DFT results

Formula & System & Functional & Remark & Enthalpy of mixing from the two-dimensional end members InSe and GaSe of the same structure type [meV/atom] \\
\hline
InGaSe$_2$ & 2D form & PBE+D3(BJ) & doubtful: it includes the strain energy of another functional's geometry & 8.831 \\